Calculated properties

a Ge dangling bond (backed by three Ge) near the interface of GeO2 on Ge(001), 1.5 Å into the Ge from interface 2, total charge 0, reaction: Ge• + H2O → Ge-OH + H
functional: DFT (r2SCAN)
remark: one path at one site in one model; the released atom ends up bonded, not free; an end point may not be fully relaxed; not checked against measurements
initial-state energy, EIS, with the lone neutral dangling bond and H2O in the gas phase as the energy zero: -0.07 eV

an extra F atom in amorphous TiN, mean over cells, without zero-point energy
functional: PBEsol on rescaled r²SCAN geometries
remark: not checked against measurements; a cell of the glass isn't fully settled; a most stable site has a host atom moved to another place, and a lower one may have been missed; for H in metallic glasses such barriers are mostly above the measured ones; a learned potential made the glass
Ea for diffusion: 2.85 eV

the aqueous cleavage of the Si-Si bond of Si(GeH3)2(OH)-SiH3 (a cluster model of SiGe) by OH⁻, 3 further explicit waters, etchant at 1 mol/L, associative path
functional: ωB97M-V/SMD//B3LYP-D4
remark: this method missed its lab check
gas-phase electronic energy term in the Gibbs free energy barrier ΔG‡ at 25 °C: 20.3 kJ/mol
solvation contribution to the Gibbs free energy of activation (implicit solvent, 25 °C): 28.6 kJ/mol
ZPE correction to the activation free energy at 25 °C: -1.4 kJ/mol
thermal enthalpy component of the free energy barrier at 25 °C: -5.7 kJ/mol
activation entropy term −TΔS‡ at 25 °C: 14.6 kJ/mol

CH2CHCHCH* + O* -> CH2CHCCH* + OH* on Ru (10-15)
functional: optB88-vdW//rev-vdW-DF2
remark: the same calculation in rev-vdW-DF2 missed its lab check
activation barrier with respect to the separately adsorbed reactants: 1.53 eV

quartz (silicon(IV) oxide) (P3_221, trigonal), N_O–Cu_i complex, charge -1, spin 1/2, about C1 symmetry, nucleus: Cu with 1 N at 1.90 Å, 1 Si at 2.31 Å and 1 O at 2.36 Å, part of the defect and with the most spin
functional: DD-PBE0 on HSE06 geometries
remark: this charge is never the stable one
local spin population from Voronoi analysis: 0.302 electrons

hexagonal gallium mononitride, Co_Ga center, charge 0, spin 2, about Cs symmetry, nucleus: N with 3 Ga at 1.94 to 1.95 Å and 1 Co at 1.96 Å, 1.96 Å from the atom with the most spin, mean of 3 alike
functional: hybrid DFT (HSE06)
¹⁴N principal hyperfine coupling constant (smallest in magnitude): 5.13 MHz
¹⁴N A-tensor eigenvalue of intermediate magnitude: 6.03 MHz
¹⁴N HFC tensor principal value of greatest magnitude: 10.3 MHz
part of the ¹⁴N hyperfine constant a_iso due to core-electron spin polarization: -2.29 MHz

Co2ZrSi2 (I4/mmm, tetragonal), r2SCAN structure
functional: r²SCAN + Boltzmann transport with a constant mean free path
remark: this method missed its lab check; the bands' parts of the mean Hall coefficient nearly cancel, so unequal scattering could change even its sign
nH(295 K) from the magnitude of the mean Hall coefficient: 24.8 ×10²² cm⁻³
μH/λ at 295 K (mean free path λ in nm): 0.196 cm² V⁻¹ s⁻¹

one Al atom on free-standing pristine monolayer 1T-HfS2
functional: RPBE on r²SCAN+rVV10 geometries
remark: the same calculation in r2SCAN+rVV10 missed its lab check; may not be converged
energy of the transition state for crossing the sheet, with the free atom as zero: 1.41 eV